Computed values

* Ta2TiNb3 in No. 166, lattice fixed to that of Ta2Nb3V: LAK density of states N(E) averaged over approximately E_F ± 0.2 eV 1.194 states/eV per atom